When an isolated pair of neutral Li and C atoms (lowest electronic state found, relative to the separate atoms) is calculated with scalar-relativistic PBE0 (remark: not checked against measurements), the interaction energy (0.6 Å apart) is 36.02 eV, the interaction energy (0.7 Å apart) is 23.10 eV, the interaction energy (0.8 Å apart) is 15.62 eV, the interaction energy (0.9 Å apart) is 10.69 eV, the interaction energy (1 Å apart) is 7.141 eV and the interaction energy (1.1 Å apart) is 4.543 eV.
When a two-atom system of uncharged Al and Ga in free space (zero of energy at infinitely separated atoms, lowest electronic state obtained) is calculated with scalar-relativistic PBE0 (remark: not checked against measurements), the interaction energy (0.5 Å apart) is 794.6 eV, the interaction energy (0.6 Å apart) is 467.8 eV, the interaction energy (0.7 Å apart) is 276.1 eV, the interaction energy (0.8 Å apart) is 162.5 eV, the interaction energy (0.9 Å apart) is 99.14 eV and the interaction energy (1 Å apart) is 63.25 eV.
We ran scalar-relativistic MP2 on a two-atom system of uncharged N and O in free space (zero of energy at infinitely separated atoms, lowest electronic state obtained) (remark: not checked against measurements) and found that its interaction energy (0.25 Å apart) is 865.8 eV, its interaction energy (0.3 Å apart) is 600.3 eV, its interaction energy (0.35 Å apart) is 428.9 eV, its interaction energy (0.4 Å apart) is 303.8 eV, its interaction energy (0.45 Å apart) is 212.9 eV and its interaction energy (0.5 Å apart) is 147.6 eV.
When an isolated pair of neutral Sc and Sb atoms (lowest electronic state found, relative to the separate atoms) is calculated with scalar-relativistic r²SCAN (remark: not checked against measurements), the interaction energy (1.2 Å apart) is 77.35 eV, the interaction energy (1.3 Å apart) is 51.84 eV, the interaction energy (1.4 Å apart) is 34.56 eV, the interaction energy (1.5 Å apart) is 23.14 eV, the interaction energy (1.6 Å apart) is 15.51 eV and the interaction energy (1.8 Å apart) is 5.805 eV.